Relaxed structures from a DFT study of C on P's site at the In core of the 30° Shockley partial in InP (F-43m)

They can include metastable forms and reference structures, such as a clean host or a free molecule. Learned potentials proposed many of the starting structures, and made any amorphous part.

The defect in the dipole's cell (CIn288P287, net moment 1 μB), relaxed in r2SCAN:
576
Lattice="22.3452 -20.4671 0.9988 21.172 20.4671 -0.9253 0 0 16.707" pbc="T T T"
P 13.006 9.792 -0.406
P 27.516 9.771 -0.255
In 15.435 10.635 -0.276
In 29.914 10.633 -0.342
P 15.466 13.197 -0.252
P 17.896 6.39 -0.228
P 25.148 6.372 -0.194
In 20.317 7.227 -0.193
In 27.558 7.213 -0.248
P 20.286 9.783 -0.207
In 22.701 10.627 -0.202
P 22.7 13.184 -0.162
In 17.892 14.046 -0.173
In 25.108 14.032 -0.197
In 25.228 3.817 -0.134
In 32.524 3.791 -0.119
P 17.962 16.604 -0.078
P 25.13 16.589 -0.113
In 20.387 17.47 -0.055
In 15.861 0.442 0.033
In 22.945 0.414 0.023
P 13.523 -0.481 0.139
In 28.004 -2.98 0.237
In 13.55 -3.038 0.294
P 30.529 -7.223 0.391
P 32.967 -3.734 0.367
In 11.178 -6.572 0.486
In 32.946 -6.316 0.485
P 11.228 -4.055 0.495
P 8.739 -7.29 0.62
In 6.348 -3.011 0.74
In 35.393 -2.904 0.841
P 6.392 -0.445 0.875
In 4.058 0.468 0.996
P 42.956 -0.439 1.103
In 40.562 0.43 1.167
P 4.404 3.003 1.248
P 35.593 -0.356 1.261
In 6.857 3.833 1.307
P 6.921 6.39 1.422
P 9.976 -0.64 1.632
In 35.653 3.824 1.551
P 35.943 6.389 1.564
In 9.359 7.207 1.617
P 11.893 2.922 1.718
C 33.556 3.158 1.722
In 31.167 7.283 1.697
P 31.133 9.829 1.731
In 11.795 10.674 1.663
In 14.304 3.827 1.843
P 14.245 6.385 1.763
P 28.774 6.383 1.829
P 16.654 9.79 1.823
In 26.316 10.623 1.84
In 28.832 3.818 1.893
P 21.527 6.377 1.904
In 16.671 7.231 1.851
In 23.94 7.221 1.894
P 23.906 9.778 1.883
In 19.076 10.634 1.88
P 19.093 13.193 1.919
P 26.307 13.18 1.877
In 21.509 14.044 1.936
P 31.387 -0.381 2.047
In 33.534 0.997 2.032
P 19.188 2.977 1.953
P 26.43 2.97 1.961
In 21.603 3.822 1.968
P 21.566 16.603 2.03
In 23.977 17.467 2.002
P 24.178 -0.443 2.11
In 12.245 0.409 2.142
In 19.35 0.427 2.132
In 26.576 0.419 2.075
P 16.949 -0.427 2.184
P 19.52 -17.48 2.3
In 21.927 -16.617 2.252
P 22.004 -14.059 2.338
In 24.419 -13.208 2.343
In 21.992 -6.397 2.339
P 21.93 -3.84 2.262
In 17.104 -2.981 2.298
In 24.344 -2.994 2.27
In 17.167 -13.224 2.401
P 17.192 -10.661 2.429
P 24.448 -10.647 2.373
In 19.598 -9.806 2.377
In 26.869 -9.797 2.417
P 19.581 -7.247 2.359
P 26.869 -7.234 2.385
In 14.753 -6.407 2.449
P 14.71 -3.849 2.409
P 29.265 -3.806 2.357
In 31.692 -2.913 2.406
In 29.291 -6.372 2.459
In 9.964 -3.106 2.478
P 31.727 -10.683 2.561
In 12.376 -9.822 2.568
P 12.358 -7.27 2.611
P 34.163 -7.216 2.598
In 7.537 -6.444 2.718
In 36.595 -6.388 2.819
P 7.561 -3.89 2.778
In 7.824 0.428 2.804
P 36.65 -3.824 2.903
In 39.1 -3.002 3.013
P 2.97 -0.439 3.104
P 39.343 -0.451 3.231
In 0.581 0.437 3.163
In 36.967 0.425 3.317
P 8.134 2.929 3.379
P 37.053 2.988 3.538
In 32.512 3.919 3.531
In 10.593 3.726 3.745
P 10.585 6.311 3.728
In 34.768 7.271 3.651
P 32.362 6.459 3.766
In 13.002 7.215 3.833
P 13.006 9.79 3.772
In 29.931 10.647 3.834
P 30.104 3.008 3.945
In 27.564 7.232 3.912
P 27.527 9.789 3.92
In 15.43 10.644 3.899
P 15.452 13.21 3.922
P 15.529 2.971 3.97
In 17.957 3.819 4.027
In 25.224 3.823 4.042
P 17.889 6.377 3.951
P 25.156 6.379 3.98
In 20.311 7.223 3.987
P 20.288 9.781 3.97
In 22.704 10.631 3.976
P 22.716 13.192 4.014
In 17.881 14.045 4.008
In 25.127 14.048 3.98
In 30.112 0.452 4.103
P 22.82 2.971 4.066
P 17.94 16.604 4.108
P 25.191 16.611 4.062
In 20.362 17.466 4.125
P 20.585 -0.437 4.207
P 27.746 -0.444 4.195
In 15.663 0.425 4.235
In 22.979 0.42 4.189
P 23.123 -17.473 4.339
In 25.545 -16.612 4.343
In 20.722 -2.99 4.345
In 18.282 -16.623 4.379
P 25.626 -14.055 4.436
In 20.788 -13.21 4.43
P 23.211 -7.242 4.435
In 18.378 -6.397 4.449
P 18.32 -3.842 4.379
P 25.574 -3.841 4.376
In 27.995 -2.987 4.417
P 13.223 -0.436 4.369
P 18.381 -14.064 4.475
In 28.051 -13.209 4.502
P 20.811 -10.65 4.463
P 28.09 -10.646 4.517
In 16.001 -9.804 4.526
In 23.225 -9.8 4.457
P 15.977 -7.25 4.519
In 25.63 -6.398 4.461
P 32.988 -3.741 4.55
In 13.477 -2.988 4.476
P 13.602 -10.654 4.624
In 30.516 -9.796 4.629
P 30.531 -7.221 4.568
In 11.116 -6.364 4.673
In 32.951 -6.325 4.661
P 11.059 -3.77 4.69
P 8.735 -7.264 4.799
In 6.436 -3.004 4.909
In 35.443 -2.981 5.006
P 6.736 -0.442 4.999
In 4.29 0.426 5.138
In 33.546 0.704 5.246
P 42.866 -0.44 5.289
P 35.776 -0.458 5.413
In 40.475 0.436 5.362
P 4.442 2.981 5.414
In 6.881 3.816 5.465
P 6.932 6.379 5.585
In 35.955 3.892 5.672
P 35.97 6.444 5.735
P 33.537 3.168 5.78
In 9.363 7.207 5.785
In 11.795 10.674 5.84
P 11.842 2.887 5.926
P 14.231 6.362 5.945
In 31.162 7.254 5.872
P 31.137 9.808 5.904
In 14.276 3.796 6.033
In 28.851 3.838 6.01
P 28.764 6.392 5.998
In 16.659 7.22 6.026
P 16.649 9.783 5.995
In 26.315 10.615 6.018
P 19.195 2.976 6.128
P 26.446 2.975 6.125
In 21.608 3.821 6.146
P 21.531 6.376 6.079
In 23.944 7.219 6.068
P 23.905 9.775 6.061
In 19.073 10.628 6.055
P 19.094 13.188 6.09
P 26.301 13.171 6.061
In 21.51 14.044 6.107
P 31.437 -0.392 6.175
P 21.572 16.603 6.193
In 23.983 17.476 6.159
P 16.971 -0.437 6.281
P 24.158 -0.442 6.301
In 19.366 0.426 6.268
In 26.549 0.423 6.272
In 21.903 -16.617 6.427
P 21.93 -3.838 6.447
In 24.343 -2.993 6.45
P 19.487 -17.475 6.463
P 21.994 -14.059 6.514
In 24.408 -13.201 6.52
P 24.444 -10.643 6.548
P 19.583 -7.237 6.543
In 21.995 -6.394 6.52
P 14.711 -3.86 6.535
P 29.26 -3.814 6.532
In 17.103 -2.99 6.454
In 17.198 -13.191 6.576
P 17.203 -10.636 6.613
In 19.61 -9.794 6.558
In 26.866 -9.798 6.597
P 26.866 -7.236 6.561
In 14.758 -6.417 6.605
In 29.29 -6.379 6.637
In 31.684 -2.921 6.576
In 12.105 0.402 6.565
P 31.728 -10.685 6.735
In 12.375 -9.831 6.704
P 12.36 -7.281 6.7
P 34.161 -7.218 6.779
In 7.531 -6.459 6.909
In 9.928 -3.105 6.919
In 36.593 -6.393 7.012
P 7.53 -3.91 7
P 36.64 -3.831 7.118
In 39.082 -2.99 7.202
P 2.997 -0.427 7.19
In 7.681 0.444 7.233
In 0.599 0.437 7.276
P 39.267 -0.434 7.441
In 36.871 0.466 7.575
P 8.088 2.964 7.582
P 9.932 -0.631 7.744
P 37.082 3.012 7.766
In 34.767 7.278 7.84
In 10.56 3.745 7.942
In 32.369 3.9 7.937
P 10.574 6.324 7.907
P 13.005 9.791 7.949
P 32.359 6.452 7.959
In 12.997 7.218 8.011
In 29.921 10.619 8.007
P 15.559 2.977 8.143
P 30.004 3.002 8.128
P 17.897 6.391 8.126
In 27.56 7.213 8.1
P 20.286 9.783 8.147
P 27.52 9.769 8.098
In 15.434 10.637 8.076
P 15.463 13.2 8.1
In 30.177 0.461 8.233
P 22.827 2.968 8.243
In 17.974 3.838 8.2
In 25.238 3.816 8.216
P 25.151 6.371 8.159
In 20.319 7.227 8.163
In 22.702 10.626 8.153
P 22.7 13.184 8.192
In 17.889 14.046 8.179
In 25.108 14.031 8.158
P 25.13 16.588 8.242
P 27.787 -0.436 8.347
P 17.96 16.605 8.272
In 20.384 17.472 8.297
P 20.541 -0.431 8.392
In 15.862 0.442 8.388
In 22.948 0.415 8.377
P 23.126 -17.474 8.499
In 25.551 -16.616 8.499
In 20.705 -2.984 8.522
P 13.524 -0.481 8.494
In 18.318 -16.619 8.581
P 25.627 -14.059 8.601
In 20.793 -13.208 8.612
P 20.817 -10.649 8.642
In 23.229 -9.8 8.637
P 23.215 -7.242 8.612
In 18.364 -6.391 8.628
In 25.633 -6.396 8.638
P 18.297 -3.833 8.558
P 25.578 -3.839 8.552
In 13.55 -3.038 8.648
In 27.996 -2.98 8.591
P 18.386 -14.06 8.655
In 28.056 -13.223 8.668
P 28.089 -10.658 8.691
In 15.985 -9.797 8.706
P 15.957 -7.239 8.701
P 30.527 -7.229 8.745
P 32.974 -3.742 8.727
P 13.576 -10.632 8.802
In 30.515 -9.803 8.804
In 11.179 -6.574 8.841
In 32.947 -6.324 8.839
P 11.228 -4.056 8.85
P 8.743 -7.301 8.973
In 6.348 -3.013 9.096
In 35.413 -2.924 9.202
P 6.391 -0.447 9.229
In 4.056 0.467 9.348
P 42.94 -0.436 9.447
In 40.54 0.427 9.507
P 35.604 -0.391 9.623
P 4.399 3.003 9.601
In 6.853 3.832 9.66
P 6.919 6.389 9.776
In 35.914 3.889 9.883
P 35.967 6.438 9.917
P 9.975 -0.641 9.988
In 9.357 7.206 9.971
In 11.793 10.674 10.018
P 11.893 2.921 10.072
P 33.509 3.133 10.054
P 14.245 6.385 10.117
In 31.158 7.27 10.064
P 31.137 9.818 10.088
In 14.304 3.827 10.197
P 28.77 6.381 10.185
In 16.67 7.233 10.204
P 16.652 9.792 10.176
P 23.91 9.775 10.238
In 19.075 10.635 10.233
In 26.321 10.618 10.196
P 26.309 13.176 10.231
P 31.267 -0.452 10.349
P 19.196 2.978 10.308
P 26.439 2.967 10.315
In 21.614 3.82 10.325
In 28.84 3.823 10.252
P 21.532 6.376 10.258
In 23.947 7.217 10.25
P 19.09 13.194 10.272
In 21.506 14.046 10.289
In 26.582 0.414 10.431
P 21.562 16.604 10.382
In 23.975 17.468 10.355
P 16.953 -0.426 10.538
P 24.181 -0.442 10.465
In 12.245 0.409 10.497
In 19.355 0.428 10.488
In 21.925 -16.621 10.605
P 21.93 -3.838 10.615
In 24.343 -2.993 10.623
P 19.516 -17.482 10.652
P 22 -14.063 10.691
In 24.415 -13.213 10.696
P 24.443 -10.654 10.726
In 19.608 -9.796 10.731
P 19.584 -7.239 10.712
P 26.855 -7.25 10.738
In 21.995 -6.394 10.693
P 29.232 -3.84 10.711
In 17.105 -2.981 10.652
In 33.506 0.67 10.702
In 17.198 -13.195 10.756
P 17.201 -10.64 10.783
In 26.863 -9.809 10.771
In 14.754 -6.408 10.803
In 29.276 -6.397 10.814
P 14.711 -3.849 10.763
In 9.963 -3.108 10.832
In 31.65 -2.951 10.752
P 31.726 -10.685 10.915
In 12.379 -9.828 10.924
P 12.359 -7.275 10.965
P 34.162 -7.217 10.955
In 7.541 -6.453 11.073
P 7.562 -3.897 11.132
In 36.596 -6.395 11.179
In 7.823 0.428 11.158
P 36.656 -3.836 11.27
In 39.103 -3.005 11.37
P 2.964 -0.438 11.453
In 0.572 0.437 11.509
P 39.363 -0.457 11.587
In 36.975 0.383 11.694
P 8.133 2.929 11.732
P 37.088 2.961 11.934
In 34.779 7.26 12.031
In 10.592 3.726 12.098
P 10.584 6.311 12.082
P 13.005 9.79 12.127
In 32.392 3.973 12.216
P 32.352 6.501 12.161
In 13.001 7.216 12.187
In 29.939 10.632 12.197
P 15.53 2.971 12.322
P 30.044 2.963 12.332
P 17.89 6.377 12.303
P 25.163 6.374 12.337
In 20.312 7.223 12.339
In 27.571 7.225 12.282
P 20.288 9.782 12.322
P 27.531 9.782 12.277
In 15.43 10.643 12.256
In 22.704 10.631 12.328
P 15.452 13.207 12.283
In 25.127 14.048 12.332
P 22.836 2.971 12.424
In 17.959 3.819 12.378
In 25.246 3.818 12.408
P 22.716 13.192 12.366
In 17.879 14.045 12.363
P 25.19 16.611 12.414
In 22.989 0.42 12.549
In 30.128 0.389 12.483
P 17.94 16.602 12.466
In 20.361 17.467 12.481
P 27.739 -0.454 12.558
P 20.592 -0.435 12.563
In 15.663 0.425 12.589
P 23.116 -17.473 12.696
In 25.539 -16.614 12.698
P 18.321 -3.841 12.734
P 25.563 -3.848 12.731
In 20.723 -2.988 12.7
P 13.223 -0.437 12.722
In 18.307 -16.629 12.756
P 18.384 -14.066 12.832
P 25.624 -14.057 12.79
In 20.791 -13.211 12.787
P 20.811 -10.651 12.818
In 23.224 -9.803 12.812
P 23.207 -7.245 12.789
In 18.379 -6.396 12.804
In 25.626 -6.404 12.815
In 13.477 -2.99 12.83
In 27.982 -2.996 12.773
In 28.049 -13.211 12.856
P 28.089 -10.648 12.871
In 16.001 -9.803 12.884
P 15.977 -7.25 12.874
P 30.532 -7.224 12.921
P 32.989 -3.728 12.897
P 13.604 -10.662 12.981
In 30.517 -9.797 12.983
In 11.116 -6.367 13.027
In 32.951 -6.311 13.014
P 11.059 -3.773 13.043
P 8.738 -7.276 13.155
In 6.435 -3.004 13.26
In 35.455 -2.964 13.37
P 6.733 -0.442 13.35
In 4.286 0.426 13.489
In 33.604 0.679 13.513
P 42.876 -0.441 13.644
In 40.487 0.435 13.721
P 35.843 -0.469 13.83
P 4.441 2.982 13.767
In 6.88 3.816 13.818
P 6.931 6.38 13.939
In 35.941 3.876 14.055
P 35.972 6.432 14.108
In 9.363 7.208 14.14
In 11.794 10.679 14.194
P 11.842 2.887 14.278
P 33.554 3.104 14.306
P 14.231 6.361 14.298
In 31.168 7.247 14.294
P 16.649 9.781 14.349
P 31.138 9.803 14.279
In 14.275 3.796 14.385
In 28.874 3.823 14.43
P 21.531 6.376 14.432
P 28.77 6.38 14.367
In 16.659 7.219 14.378
In 23.945 7.218 14.422
P 23.905 9.775 14.413
In 19.073 10.628 14.408
In 26.315 10.615 14.371
P 19.094 13.187 14.444
P 26.3 13.171 14.412
P 19.195 2.976 14.48
P 26.46 2.972 14.503
In 21.609 3.821 14.497
In 21.51 14.044 14.46
P 21.572 16.603 14.547
In 23.983 17.476 14.512
P 16.971 -0.438 14.634
P 31.48 -0.376 14.561
In 19.366 0.425 14.621
In 26.565 0.419 14.641
P 24.169 -0.442 14.663
P 19.485 -17.476 14.847
In 21.9 -16.618 14.792
P 21.93 -3.838 14.803
In 17.103 -2.991 14.808
In 24.343 -2.993 14.807
P 21.993 -14.06 14.871
In 17.196 -13.196 14.935
In 24.408 -13.202 14.875
P 24.443 -10.644 14.903
In 19.608 -9.796 14.913
P 19.583 -7.239 14.898
P 26.865 -7.238 14.915
In 21.994 -6.394 14.875
P 14.711 -3.861 14.889
P 29.259 -3.817 14.882
In 31.677 -2.901 14.919
In 12.104 0.402 14.917
P 17.202 -10.64 14.969
In 26.865 -9.799 14.951
In 14.758 -6.418 14.961
In 29.289 -6.379 14.988
P 31.728 -10.683 15.09
In 12.375 -9.835 15.062
P 12.36 -7.284 15.054
P 34.159 -7.213 15.132
In 7.53 -6.458 15.259
In 9.928 -3.105 15.271
In 36.592 -6.391 15.372
P 7.529 -3.909 15.351
P 36.64 -3.832 15.483
P 3 -0.427 15.545
In 39.081 -2.987 15.56
In 0.603 0.437 15.633
In 7.679 0.444 15.584
P 39.309 -0.437 15.812
In 36.927 0.481 15.944
P 8.089 2.965 15.934
P 9.932 -0.63 16.095
P 37.04 3.024 16.177
In 34.751 7.273 16.213
In 10.56 3.745 16.295
P 10.575 6.325 16.26
P 32.375 6.376 16.349
In 12.997 7.219 16.363
P 15.558 2.976 16.495
P 30.076 3.005 16.53
In 30.207 0.463 16.614
P 22.819 2.968 16.598
In 17.972 3.838 16.55
P 20.539 -0.433 16.746
P 27.814 -0.435 16.719
P 23.131 -17.474 16.857
In 25.555 -16.615 16.854
P 18.297 -3.835 16.913
P 25.584 -3.837 16.907
In 20.704 -2.986 16.877
In 18.277 -16.622 16.958
P 18.383 -14.063 17.013
P 25.63 -14.057 16.955
In 20.789 -13.21 16.968
In 28.058 -13.221 17.023
P 20.816 -10.65 16.996
P 28.091 -10.654 17.045
In 23.228 -9.799 16.991
P 23.217 -7.241 16.966
In 18.363 -6.393 16.983
In 25.635 -6.394 16.992
In 15.983 -9.802 17.063
P 15.956 -7.243 17.056
P 13.575 -10.635 17.157
In 30.516 -9.799 17.159
